At the PET-OMat-S (machine-learned potential) level, a monoclinic Hg3SSe2(0 1 0) slab [Cc] (film 6.4 angstroms in thickness) shows a surface energy of 0.2 J/m^2.

According to GGA-PBEsol, neutral P_Ca in tetragonal CaRh4P3 [P4/mmm] (supercell of 32 atoms) has a density of electronic states g(E) within roughly 0.4 eV on either side of the Fermi level of 0.382 states/eV per atom.

At the r²SCAN level, Ga substituting for Zn (3-fold site) in Ca3RhZn3 [P-1] (1 in 12) shows a lattice constant a of 4.213 Å, a lattice parameter b of 5.806 Å, a lattice parameter c of 14.54 Å, an average distance from the dopant site to its 3 nearest neighbors of 2.494 Å and a ΔV/V (per-atom volumes) of -0.070 %.

At the vdW-DF3-opt2 level, the (001) surface of GaAlCl4 [P21/c] (4.7 Å film) (remark: doubtful: it includes the strain energy of another functional's geometry) shows a surface energy of 0.1 J/m^2.

According to r2SCAN+SOC, Si_Sn (5-fold site) in tetragonal Ba2Pd4AuSn3 [P-4m2] (16.7% Si substitution) has a density of electronic states g(E) within roughly 0.4 eV on either side of the Fermi level of 0.492 states/eV per atom.

According to HISS, the (100) surface of Np2Rh2In [P4/mbm] (3.7 Å film) has a density of electronic states g(E) within roughly 0.2 eV on either side of the Fermi level of 0.375 states/eV per atom and a spin polarization near E_F of -2.77 %.

According to optPBE-vdW, Au substituting for Pd (12-fold site) in Pd7SnP2 [Fmmm] (1 in 21) has a density of electronic states g(E) within roughly 0.4 eV on either side of the Fermi level of 0.479 states/eV per atom.

According to GGA-PBEsol, La3SeO3 [R-3] has a shear modulus (VRH average) of 43.06 GPa, a VRH Young's modulus of 110.5 GPa, an elastic stiffness c11 of 145.8 GPa and an elastic stiffness c12 of 69.11 GPa.

According to r²SCAN, a trigonal SrAu2AgZn2(10-10) slab [P-3m1] (film 7.7 angstroms in thickness) has an electron work function of 4.3 eV.

According to GGA-PBEsol, the (100) surface of Dy2Pd2Cd [P4/mbm] (3.8 Å film) has an average nearest-neighbour interatomic distance of 2.719 Å, a height difference between the highest and lowest nuclei in the film of 2.678 Å and a shortest interatomic distance of 2.686 Å.

At the HSE level, orthorhombic Sr2CaAu [Pnma] (remark: doubtful: it includes the strain energy of another functional's geometry) shows a formation energy per atom of -0.4 eV per atom.

According to MACE-MPA-0 (machine-learned potential), Rh8Ni6SnGe [Cmmm] has an aggregate shear-wave velocity V_S of 2.666 km/s and a Debye temperature derived from elastic moduli of 375.9 K.

At the r²SCAN level, MgZrTa2O8 [P2] shows a lattice constant a of 4.802 Å, a lattice parameter b of 5.702 Å and a lattice parameter c of 5.097 Å.

At the mBEEF level, LaTiAlGe2 [I-4m2] shows a density of electronic states g(E) within roughly 0.2 eV on either side of the Fermi level of 0.656 states/eV per atom.

According to PBEsol+DMFT, Mg3Ir2RhIn3 [P-62m] has a maximum PM-phase persistent d-shell moment of 0.032 μ_B and a largest equal-time local magnetic moment of any d shell of 1.079 μ_B.

According to r²SCAN, monoclinic AuCu7Sn8 [P2/m] has a density of electronic states g(E) within roughly 0.4 eV on either side of the Fermi level of 0.315 states/eV per atom.